| compound | space group | functional | reflectance at 450 nm [%] | reflectance at 550 nm [%] | reflectance at 633 nm [%] | reflectance at 650 nm [%] |
|---|---|---|---|---|---|---|
| RhNbTiHf | P4mm, No. 99 | r2SCAN | 49 | 56 | 63 | 63 |